Computed values

bare WO3(001) in the monoclinic phase, reaction AlMe3 → AlMe2* + Me* (dissociative adsorption), in-plane supercell area 1.08 nm² | RPBE//r2SCAN+rVV10 (remark: not checked against measurements; charge probably enters the slab's conduction band, so it's sensitive to the k-mesh and method) | ΔE_ads before reaction (negative if bound): 0.04 eV
HfSiO4 in I41/amd, N on O's site next to P on Si's site, charge -1, spin 1/2, about C1 symmetry, nucleus: O with 1 Si at 1.61 Å and 2 Hf at 2.18 to 2.19 Å, 2.19 Å from the atom with the most spin, the higher in isotropic coupling's size of 2 such | r2SCAN on HSE06 geometries (remark: this charge is never the stable one; in a test radical the isotropic part was over 25% off the all-electron value) | isotropic ¹⁷O hyperfine constant A_iso: 2.73 MHz | uniaxial hyperfine constant b of the oxygen-17 nucleus (A∥ = a + 2b): -0.93 MHz
monoclinic ZrO2(-111) hydroxylated to 4.5 bridged OH groups/nm², Zr atom (bonded to 3 N and 2 C, and to 2 O of the surface) of intact adsorbed ZrCp(NMe2)3, surface coverage 0.75 nm⁻² | HSE06 ΔSCF on r2SCAN+rVV10 geometries (remark: its lab check passed, but had no case like this; partly dissociated, with a bond stretched by over 18%; its calibration, in a metal, may not carry over; a bond of the surface opens; less sure for a transition metal in a compound) | binding energy Eb of the zirconium 3d5/2 level with respect to the vacuum level of the surface without adsorbates (calibrated to one measured line): 185.72 eV
aqueous cleavage of the Si-O bond of Si-OH at a corner of the cage Si4O6, whose other corners bear H (a cluster model of SiO2) by water (helped by H3PO4), extra explicit waters: 3, etchant: 1 M, mechanism: associative | PBE0-D3(BJ)/SMD//B3LYP-D4 (remark: this method missed its lab check; a structure keeps a stray imaginary mode) | free energy of intermediate 2 (an adduct) with respect to the isolated reactants at 25 °C: 52.4 kJ mol⁻¹
α-cristobalite SiO2(101) with 4.9 Cl per nm², etch step (*O)3SiCl + H2O(g) → (*O)2SiCl(OH) + *OH (H2O breaking the Si-O back bond), 1.63 nm² cell | HSE06-D3(BJ)//r2SCAN+rVV10 with a ωB97M-V cluster correction (remark: r2SCAN+rVV10 missed its lab check on barriers) | activation energy from the adsorbed state: 1.40 eV | ΔE‡ measured from the separated reactants: 1.21 eV | reverse barrier: 1.23 eV | largest energy rise from any state to a later one on the reaction profile (overall barrier): 1.40 eV
an O vacancy in amorphous In-Ga-Zn oxide (In:Ga:Zn = 5:1:3), 168-atom sample no. 5 | r2SCAN + transition-state theory (remark: a learned potential made the glass; not checked against measurements) | log10 of the diffusion prefactor in cm²/s (charge +2, 100 to 400 °C): -1.2
ordered Mg0.125Zn0.875Se in F-43m, Ge-on-Zn substitution, ordered alloy, Wyckoff position 4b, coordinated by 4 Se at an average distance of 2.47 Å | HSE06 | zero-phonon line for hole capture in charge state 0: 1.34 eV | structural relaxation energy after a defect of charge 0 captures a hole: 0.43 eV | mean phonon energy Eph for capture of a hole by the 0 charge state: 21 meV | lower bound on the Huang–Rhys factor S for hole capture in charge state 0: 21.0 | classical barrier height Eb for nonradiative h⁺ capture at q = 0: 0.48 eV | peak photon energy emitted if hole capture by the 0 charge state is radiative: 0.91 eV
hydroxylated (0001) slab of wurtzite ZnO (bridging OH: 5.6 nm⁻²), surface O atom (bonded to H and Zn, and to Al of the adsorbate; donating an H bond to O; 0.5 Å above the adsorbate-free surface's top heavy atom) beside the adsorbed product of the step O-H* + AlMe2(OiPr) → O-AlMe(OiPr)* + CH4, surface coverage 0.92 nm⁻² | r2SCAN+rVV10 (remark: the slab has an unscreened polarization field; the product may have lower forms) | internuclear distance of the oxygen-hydrogen bond: 0.98 angstrom | internuclear distance of the oxygen-zinc bond: 2.00 angstrom | O–Al bond length to the adsorbate: 1.78 angstrom | H···O distance of the donated hydrogen bond: 1.78 angstrom
the reaction AlCpI* → AlI* + (Cp)* on Al-terminated NiAl(100) | harmonic transition-state theory on optB88-vdW//rev-vdW-DF2 (remark: the same calculation in rev-vdW-DF2 missed its lab check on barriers; an adsorbate's ring lies on the surface, and has nearly left its metal; the barrier may be far too high, as the path may not begin at the reactant's lowest pose; further bonds break past the saddle) | log10 of the forward rate coefficient in s⁻¹ at 200 °C: 7.1 | log10 of the forward rate coefficient in s⁻¹ at 300 °C: 8.2 | log10 of the forward rate coefficient in s⁻¹ at 400 °C: 8.9
amorphous mixed oxide of indium, gallium and zinc in the atomic proportions 1:2:1, Ga atom (bonded to 5 O; 3.73 Å from the defect) at an O vacancy with one H 3.9 Å away (charge -1; as H on metal; the missing O was bonded to 1 In and 2 Ga; the metals nearest to the vacant site are In at 1.4 Å, Ga at 1.7 Å, Zn at 2.2 Å, Ga at 2.8 Å and Zn at 3.6 Å) | r2SCAN (remark: such values missed their lab check; a learned potential made the glass; metals trap two of the electrons, and in HSE06 such forms are almost never as stable as charge +1) | ⁷¹Ga quadrupolar coupling constant C_Q: -16.6 MHz | electric-field-gradient (EFG) asymmetry η: 0.30
interfacial Sn in the Ru(0001)/Ti-TiN(111) coincidence interface (Ti-terminated TiN), Γ = 1/1.01 atoms/nm², 16:13 interface supercell, twisted by 13.9°, TiN lattice strained 0.3% and 0.3% | r2SCAN (remark: this method missed its lab check; an idealized interface, with no sites tried inside the TiN; the conductor would break within itself first) | change in ideal work of separation per segregant atom, Rice-Wang thermodynamic model, segregant on the TiN fracture surface (negative if embrittling): -0.94 eV | ΔW_sep (solute on the TiN fracture surface): -0.15 J/m^2
wurtzite GaN in P63mc, K on Ga's site, charge 0, spin 1, about Cs symmetry, nucleus: Ga with 4 N at 1.93 to 1.94 Å, 1.94 Å from the atom with the most spin, mean of 2 alike | PBEsol on HSE06 geometries (remark: the isotropic part lacks core polarization) | gallium-69 contact hyperfine constant: -34.4 MHz | dipolar hyperfine coupling T(⁶⁹Ga) (A∥ = A_iso + 2T): -0.57 MHz
Zr_Ni in a-Ni60Nb40, arithmetic mean over sites | r2SCAN (remark: a learned potential made the glass) | QB(Zr): 1.15 e | atoms-in-molecules (AIM) volume of Zr: 14.1 Å3 | magnetic moment of Zr: 0 Bohr magnetons | first-neighbour distance of the Zr atom: 2.48 angstrom
NiF2(110) facet, reaction Ni* + 2 F* + 2 NH3(g) → Ni vacancy + NiF2(NH3)2(g) at a top Ni atom (originally bonded to 5 F), 1.20 nm² slab cell | r2SCAN+rVV10 (remark: not checked against measurements; a structure isn't fully relaxed; another spin state is close in energy) | overall reaction energy per atom removed: 3.14 eV
gaseous Fe(CO)4(NH3), name: amminetetracarbonyliron | binary-encounter-Bethe (BEB) theory on G0W0 levels//ωB97X-D3(BJ) (remark: not checked against measurements) | peak electron-impact TICS: 19.9 Å² | electron energy at which the ionization cross section peaks: 94 eV
Si3Ge in the P-4m2 structure with 0.694% substitution of Si by Ga (2.5×10²⁰ cm⁻³), ordered-alloy crystal, periodically repeated neutral dopant, C2v site next to 2 Si and 2 Ge, fixed undoped r2SCAN cell, no spin–orbit coupling | r2SCAN (remark: not checked against measurements; another form is close in energy, and other methods may prefer it) | hole–dopant scattering potential (rms matrix element × cell volume) for states 0.40 Å⁻¹ apart and 0.08 eV from the band edge: 200 eV Å³